{"formula": "B2 RuAl", "case": "point defect Sb(Ru)", "xc": "r2SCAN", "remark": "not checked against measurements", "one third of the trace of the isotropic elastic dipole tensor, Tr(P)/3 (positive if the defect expands the lattice) [eV]": 12.6}
{"formula": "cubic nickel silicide NiSi2", "sg": "#225", "case": "point defect C(Si)", "xc": "PBEsol", "remark": "not checked against measurements", "one third of the trace of the isotropic elastic dipole tensor, Tr(P)/3 (positive if the defect expands the lattice) [eV]": -7.9}